non-defect Si-O bond near the interface of a-SiO2 covered by a-La2O3, 2.7 Å into the amorphous SiO2 from interface 1, total charge 0, reaction: Si-O + a free H atom → Si• + H-O by RPBE (remark: one path at one site in one model; an end point may not be fully relaxed; may include a change elsewhere in the stack; the path dips below its start; not checked against measurements) -> energy of the initial state relative to the neutral site alone and a free H atom 0.44 eV